Calculated properties

PtCuAl in F-43m | PET-OMat-S (machine-learned potential) | lowest zone-centre optic mode frequency (negative when imaginary): 157.3 cm⁻¹
BN in Fmm2, +2.4% biaxial strain in the (010) plane, other dimensions held | rev-vdW-DF2 | mean distance to the closest neighbouring atom: 1.484 Å | shortest N–neighbor distance in the first coordination shell: 1.484 Å | longest N–neighbour distance in the first coordination sphere: 1.484 Å
TiTaHfAl₉ in Fmm2 | PBEsol (remark: doubtful: it includes the strain energy of another functional's geometry) | enthalpy of formation: -0.37 eV atom⁻¹
Ti4Ir7Co in C2/m | r2SCAN | DOS within ~0.4 eV of E_F: 1.164 states/eV per atom